DFT results

[rev-vdW-DF2] bare Al(111), ordered monolayer of the thiol C6HF5S (R-SH → RS* + ½ H2, R = pentafluorophenyl), 2.9 molecules per nm², 1 per cell (remark: not checked against measurements): work function of the uncoated surface = 4.22 eV